Simulation summary

[a model fitted to full electron-phonon transport (PBEsol, on bands fitted to HSE06's, with spin-orbit coupling)] CuAlTe2 (I-42d): p-type PF_max = 21 μW/(cm K²)
[r2SCAN+rVV10] Gd4Te7 (P-4m2): ΔEf = -1.49 eV per atom
[r2SCAN] BaMn3O6 (C2/m), (010) facet: surface formation energy = 0.66 J m-2
[r2SCAN] Th3Mn (Cmcm): ΔEf = 0.09 eV per atom